Simulation summary

2-atom Ir cluster on bare Si0.5Ge0.5(100), with buckled dimers (p(2×2)), most stable structure found, including reactions with the surface
functional: rev-vdW-DF2
remark: the same calculation in r2SCAN+rVV10 missed its lab check; may include a change of the surface itself; an atom lies within the surface; it reacts with the surface, and a lower structure may well be missing
energy per atom relative to the bulk metal: 0.66 eV
binding energy per atom against free atoms (positive if bound): 7.05 eV

germanium (Ge) [Fd-3m], under uniaxial tension along [221], all other stress components relaxed
functional: RPBE
remark: not checked against measurements
engineering tensile strain at the peak stress: 20 %

isolated slab with 6 metal-atom layers built from bulk ferroelectric Pca21 ZrO2 in the (100) orientation, P ∥ c, 1 HF(ads) per face, 26 Å² cell
functional: r2SCAN+rVV10
remark: not checked against measurements
polar displacement in the film's middle as a share of the bulk's (along the bulk's direction): 94 %
polar displacement of the cations relative to the anions in the film's middle (in-plane magnitude): 0.271 Å
polar displacement of the cations relative to the anions in the film's middle (out-of-plane magnitude): 0.000 Å

α-cristobalite SiO2(101) with 4.9 single Si-OH groups per nm², reaction O-H* + PO(OMe)3 → O-PO(OMe)2* + MeOH (first ligand exchange), 1.63 nm² slab cell
functional: transition-state theory on ωB97M-V//r2SCAN+rVV10 with a CCSD(T) cluster correction
remark: r2SCAN+rVV10 missed its lab check on barriers
log10 of the rate of crossing the barrier in s⁻¹ (from the gas at 1 Torr, per free site, 200 °C): -11.5
log10 of the rate of crossing the barrier in s⁻¹ (from the gas at 1 Torr, per free site, 300 °C): -9.8
log10 of the rate of crossing the barrier in s⁻¹ (from the gas at 1 Torr, per free site, 400 °C): -8.5
log10 of the rate constant of crossing the barrier in s⁻¹ (from the adsorbed state, 100 °C): -15.8
log10 of the rate constant of crossing the barrier in s⁻¹ (from the adsorbed state, 200 °C): -10.1
log10 of the rate constant of crossing the barrier in s⁻¹ (from the adsorbed state, 300 °C): -6.3

interstitial hydrogen in amorphous gallium zinc oxide (Ga:Zn = 1:5), mean of the values at the individual sites
functional: DFT-HSE06
remark: a learned potential made the glass; not checked against measurements; leaves out levels buried in the valence band, so may be too shallow; some of its traps are shallow in r2SCAN, and may ionise in a larger cell
filled Kohn-Sham defect level relative to the conduction band minimum (charge -1, as a hydroxyl beside two trapped electrons): -1.04 eV

a shorted capacitor of polar (Pca21) Hf0.5Zr0.5O2 (001) between Ti-ended TiN(111) electrodes, 8 cation planes thick, ordered alloy, rock-salt TiN strained to fit the film, abrupt single-domain model, polarization counted from cubic fluorite, polarized from bottom to top, with one O vacancy between cation planes 6 and 7 from the bottom, on a site that is fourfold in the bulk, one per 79 Å², neutral cell
functional: PBEsol on r2SCAN+rVV10 geometries
remark: not checked against measurements; the film became distorted at an interface
vacancy formation energy (relative to O2 at 0 K, uncorrected): 5.80 eV

gaseous AsOCl3, name: trichlorooxoarsenic
functional: binary-encounter-Bethe (BEB) theory on Hartree-Fock orbitals with an ωB97M-V threshold
remark: not checked against measurements
peak total electron-impact ionization cross section: 12.7 Å²
electron energy at the peak of the ionization cross section: 78 eV

gaseous Hf(NH2)2, name: diamidohafnium
functional: ωB97X-D3(BJ)
Hirshfeld charge on the Hf atom: 0.36 e
Hirshfeld charge on each amido ligand: -0.18 e

Ta3Sb (tantalum antimonide) [Pm-3n], r2SCAN-relaxed structure
functional: DFT-HSE06
ballistic conductance per area (across the (001) plane): 0.227 ×10¹⁵ S/m²
ballistic conductance per area (across the (110) plane): 0.239 ×10¹⁵ S/m²
ballistic conductance per area (across the (111) plane): 0.247 ×10¹⁵ S/m²

dissociation of adsorbed SiBrCl2 into SiCl2* and Br* on Si-terminated t-WSi2(112) (tetragonal)
functional: RPBE//rev-vdW-DF2
remark: the saddle is mainly another motion than the bond's breaking
activation barrier from the adsorbed reactant: 0.53 eV

amorphous mixed oxide of indium, gallium and zinc in the atomic proportions 1:3:2, Zn atom (neighbours O at 1.90, 1.96, 2.02, 2.10 and 2.13 Å; nearest metal Ga at 2.73 Å; 3.67 Å from the defect) at interstitial H (charge 0; as H on metal; nearest metals Zn at 1.6 Å, In at 2.2 Å, Ga at 2.5 Å, Ga at 3.1 Å and Ga at 3.2 Å)
functional: HSE06 on r2SCAN geometries
remark: a learned potential made the glass; the structure isn't a minimum in HSE06; this form is never the stable one in HSE06
net s spin on the atom (in its PAW sphere): -0.010 electrons
net p spin on the atom (in its PAW sphere): -0.001 electrons
net d spin on the atom (in its PAW sphere): 0.058 electrons

zirconium-doped Pca2_1 HfO2 (75% of cation sites) with the dopants filling neighbouring cation planes perpendicular to the polar c axis successively, Zr24Hf8O64 simulation cell under stress-free conditions, homogeneous 180° switching with the roles of the ferroelectric and spacer layers reversed
functional: DFT-r2SCAN
remark: not checked against measurements; another path to the same state is lower
switching barrier: 72.9 meV per formula unit

Co(cyclo[C(CHCH3)CHCHCHCH])(EtCp) adsorbed on Al/Co-terminated CoAl(110)
functional: rev-vdW-DF2
shortest bond from adsorbate Co to surface Al: 2.40 Å
shortest bond from adsorbate Co to surface Co: 2.72 Å
shortest bond from adsorbate C to surface Co: 1.97 Å
shortest bond from adsorbate C to surface Al: 2.19 Å
shortest bond from adsorbate H to surface Co: 1.60 Å
longest C-C bond length within the adsorbate: 1.54 Å

reaction Ni(EtCp)2* → Ni(EtCp)* + (EtCp)* on Si-terminated NiSi2(111)
functional: RPBE//rev-vdW-DF2
remark: the path may rise further; only an estimate, as no saddle converged
activation barrier from the adsorbed reactant: 0.77 eV
energy of the transition state relative to the gas-phase reactant: 0.66 eV

zinc-blende GaAs [F-43m], Si on Ga's site next to interstitial H, charge 0, C3v symmetry, atom: the defect's Si, with 1 H and 4 As as neighbours
functional: DFT-r2SCAN
single-atom (Einstein) wavenumber (stiffest axis, with all other atoms held): 371 cm-1
single-atom (Einstein) wavenumber (middle axis, with all other atoms held): 371 cm-1
single-atom (Einstein) wavenumber (softest axis, with all other atoms held): 370 cm-1

AlH3Cl/W(110) adsorption system
functional: optB88-vdW//rev-vdW-DF2
remark: the same calculation in rev-vdW-DF2 missed its lab check
formation energy (against Al(s), HCl(g) and H2(g)): -4.15 eV

gas-phase ion-pair formation e⁻ + ZnEt(OH) → Zn(OH)⁻ + C2H5⁺ + e⁻
functional: ωB97M-V//ωB97X-D3(BJ)
remark: not checked against measurements
thermochemical threshold energy at 0 K: 9.42 eV

the gas-phase dissociative ionization e⁻ + SnH3(NMe2) → SnH2(NMe2)⁺ + H + 2 e⁻
functional: ωB97M-V//ωB97X-D3(BJ)
remark: not checked against measurements
thermochemical threshold energy at 0 K: 9.64 eV

an O vacancy holding one H in amorphous Ga-Zn oxide (Ga:Zn = 2:1)
functional: DFT-r2SCAN
remark: a learned potential made the glass; not checked against measurements
standard deviation over sites of the reaction energy per H of filling the vacancy from H2 gas (charge 0 when empty and +1 when filled, Fermi level at the conduction band minimum): 0.36 eV
standard deviation over sites of the reaction energy per H of filling the vacancy from H2 gas (charge +2 when empty and +1 when filled, Fermi level at the conduction band minimum): 0.49 eV

fluorosilicate glass (SiOF) with 7% F (modelled as Si36F8O68), reaction Si-F + H2O → Si-OH + HF of one molecule with one Si-F bond, at one 1.59 Å bond picked for a low transition state, with the attacked Si bonded to 1 F and 3 O, and the leaving F to 1 Si, in the product
functional: r2SCAN+rVV10
remark: the glass is a bond-switching model
Bader charge of the attacked Si: 3.26 e
Bader charge of the molecule's O: -1.48 e

ZrO2:Si in the polar orthorhombic phase at 6.25% cation substitution, the dopants filling adjacent (010) cation planes in turn, stress-free Zr30Si2O64 cell, monodomain, 1 = long axis, 3 = polarization direction with fluorite as the nonpolar reference
functional: r2SCAN+rVV10
clamped-ion piezoelectric constant e33: 0.56 C/m²
internal-strain part of the piezoelectric constant e33: -2.73 C/m²
clamped-ion elastic constant C33: 434 GPa

inward migration of boron at the Al/Ni-terminated (110) surface of NiAl, 1.4 B atoms/nm², from the lowest-energy site within 2.15 Å below the surface to the lowest-energy site at a depth of 2.15–4.3 Å
functional: RPBE on rescaled rev-vdW-DF2 geometries
remark: not checked against measurements
overall barrier (without zero-point energy): 0.92 eV

amorphous mixed oxide of indium, gallium and zinc in the atomic proportions 4:1:1, H atom (neighbours Zn at 1.99 Å (which has 4 O), In at 2.21 Å (4 O); nearest O at 2.35 and 2.38 Å) with the most spin in its sphere at interstitial H (charge 0; as H on metal; nearest metals Zn at 2.0 Å, In at 2.2 Å, Zn at 2.6 Å, In at 2.8 Å and In at 3.1 Å)
functional: HSE06 on r2SCAN geometries
remark: a learned potential made the glass; the structure isn't a minimum in HSE06; this form is never the stable one in HSE06
net s spin on the atom (in its PAW sphere): 0.295 electrons

the reaction cyclo[CH(CH2CH3)CH2CH2CH2CH2]* → cyclo[C(CH2CH3)CH2CH2CH2CH2]* + H* on Ru/Si-terminated CsCl-type RuSi(110)
functional: optB88-vdW//rev-vdW-DF2
remark: the same calculation in rev-vdW-DF2 missed its lab check
activation barrier from the adsorbed reactant: 1.50 eV
energy of the transition state relative to the gas-phase reactant: 0.66 eV

the aqueous cleavage of the Si-N bond of Si(OH)3-N(SiH3)2 (a cluster model of silicon nitride) by water (helped by NH4⁺), 3 further explicit waters, etchant at 1 mol/L, associative path
functional: LC-ωPBE-D3(BJ)/SMD//B3LYP-D4
remark: this method missed its lab check
Gibbs energy of the reactant complex relative to the separated reactants (25 °C): 22.7 kJ/mol
Gibbs energy of the first transition state relative to the separated reactants (Si-O forms and H transfer, 25 °C): 98.8 kJ/mol
Gibbs energy of the intermediate relative to the separated reactants (adduct, 25 °C): 92.8 kJ/mol
Gibbs energy of the product complex relative to the separated reactants (25 °C): 3.3 kJ/mol

coherently strained Nb on Rh(110), 2 monolayers
functional: r2SCAN+rVV10
remark: the slab's magnetism may be an artefact
work function: 3.86 eV
shortest distance from the first layer to substrate Rh: 2.70 Å
Bader charge per atom of the first layer: 0.67 e
magnitude of the top layer's Hirshfeld spin moment per atom: 0.09 μB
top layer's d-band centre relative to the Fermi level: 0.79 eV

reaction H2* → 2 H* on Si-terminated hexagonal MoSi2(10-11)
functional: optB88-vdW//rev-vdW-DF2
remark: the same calculation in rev-vdW-DF2 missed its lab check
activation barrier from the adsorbed reactant: 0.77 eV
energy of the transition state relative to the gas-phase reactant: 0.69 eV

the reaction HCl* → Cl* + H* on Mo(110) precovered with 5.3 Cl per nm², 1.12 nm² cell
functional: optB88-vdW//rev-vdW-DF2
remark: the same calculation in rev-vdW-DF2 missed its lab check on clean surfaces' barriers; an adsorbed state may be short-lived; the saddle is mainly another motion than the bond's breaking
activation barrier from the adsorbed reactant: 0.21 eV

gaseous Ba(C13H22N)2 (C13H22N has SMILES Cc1c(C)c(CCN(C)C)[c-](C)c1C), from the crystal with space group R-3c, 6 formula units per primitive cell
functional: rev-vdW-DF2
dipole moment: 5.19 D
mean Ba-C bond length: 2.974 Å
mean Ba-N bond length: 2.938 Å

dissociation of gaseous C6F12O into (CF3)2CFCO and C2F5, parent molecule: perfluoro(2-methyl-3-pentanone)
functional: r2SCAN-D4//ωB97X-D3(BJ)
remark: not checked against measurements
bond dissociation energy at 0 K: 3.02 eV

an O vacancy with added H and F near the interface of amorphous HfO2 on amorphous InGa3Zn2O8, 0.2 Å into the amorphous HfO2 from interface 1
functional: DFT-r2SCAN
remark: one site in one model; includes a wider rearrangement of the stack; a lower structure may be missing; not checked against measurements
passivation reaction energy (negative if exothermic) exchanging atoms with H2 molecules and F2 molecules (Fermi level at mid-gap of amorphous InGa3Zn2O8): -4.50 eV
passivation reaction energy (negative if exothermic) from HF (Fermi level at mid-gap of amorphous InGa3Zn2O8): -1.69 eV

amorphous Si3N4 (NH2: 4.3 nm⁻², NH: 4.3 nm⁻²), Cl atom (bonded to Zr; one of 4 alike) of intact adsorbed ZrCl4, at a coverage of 0.86/nm²
functional: PBEsol ΔSCF on r2SCAN+rVV10 geometries
remark: its lab check passed, but had no case like this; one small patch, and a learned potential made the glass; the surface is metastable, as it has a lower form
core-level Cl 2p3/2 binding energy (from the vacuum level of the adsorbate-free surface, calibrated to one measured line): 202.35 eV